First-principles data

Task: estimate the DFT-r2SCAN result for B in an interstitial position (B_{i}) in ordered In0.25Al0.75As (space group P-43m) (alloy with ordered site occupancies).
Answer: distance from the B atom to its nearest neighbour, As (charge +1) 2.00 Å, distance from the B atom to its nearest neighbour, Al (charge 0) 1.97 Å and distance from the B atom to its nearest neighbour, Al (charge -1) 2.01 Å